Computed values

We ran ωB97X-D3(BJ) on gaseous BMe2(OCH2CF3)⁺ (doublet, cation of: dimethyl(2,2,2-trifluoroethoxy)borane) and found that its maximum Hirshfeld spin on an individual methyl ligand is 0.45 and its Hirshfeld spin population on the 2,2,2-trifluoroethoxo ligand is 0.13.
When gaseous AlMe2(acac)⁺ (doublet, cation of: (acetylacetonato)dimethylaluminium) is calculated with ωB97X-D3(BJ), the maximum Hirshfeld spin on an individual methyl ligand is 0.72 and the Hirshfeld spin population on the acetylacetonato ligand is 0.04.
We ran ωB97X-D3(BJ) on gaseous GaMe2(OMe)⁻ (doublet, anion of: methoxodimethylgallium) (remark: the ion is at best metastable) and found that its maximum Hirshfeld spin on an individual methyl ligand is 0.11 and its Hirshfeld spin population on the methoxy ligand is 0.08.
When gaseous GaMe2(OCH2CF3)⁺ (doublet, cation of: dimethyl(2,2,2-trifluoroethoxo)gallium) is calculated with ωB97X-D3(BJ), the maximum Hirshfeld spin on an individual methyl ligand is 0.68 and the Hirshfeld spin population on the 2,2,2-trifluoroethoxo ligand is 0.07.
We ran ωB97X-D3(BJ) on gaseous ZnMe2(thf)⁺ (doublet, cation of: dimethyl(tetrahydrofuran)zinc) and found that its maximum Hirshfeld spin on an individual methyl ligand is 0.66 and its Hirshfeld spin population on the tetrahydrofuran ligand is 0.01.
We ran ωB97X-D3(BJ) on gaseous SbMe2(NHMe)⁻ (doublet, anion of: dimethyl(methylamido)antimony) (remark: the ion is at best metastable) and found that its maximum Hirshfeld spin on an individual methyl ligand is 0.14 and its Hirshfeld spin population on the methylamido ligand is 0.24.
We ran ωB97X-D3(BJ) on gaseous GaMe3(AsH3)⁺ (doublet, cation of: (arsine)trimethylgallium) and found that its maximum Hirshfeld spin on an individual methyl ligand is 0.76 and its Hirshfeld spin population on the arsine ligand is 0.01.
When gaseous SnMe3(OSiMe3)⁻ (doublet, anion of: trimethyl(trimethylsiloxo)tin) is calculated with ωB97X-D3(BJ) (remark: the ion is at best metastable), the maximum Hirshfeld spin on an individual methyl ligand is 0.22 and the Hirshfeld spin population on the trimethylsiloxo ligand is 0.20.
When gaseous ZnMe2(NMe3)⁺ (doublet, cation of: dimethyl(trimethylamine)zinc) is calculated with ωB97X-D3(BJ), the maximum Hirshfeld spin on an individual methyl ligand is 0.69 and the Hirshfeld spin population on the trimethylamine ligand is 0.01.
When gaseous AlMe3(OH2)⁺ (doublet, cation of: aquatrimethylaluminium) is calculated with ωB97X-D3(BJ), the maximum Hirshfeld spin on an individual methyl ligand is 0.76 and the Hirshfeld spin population on the aqua ligand is 0.01.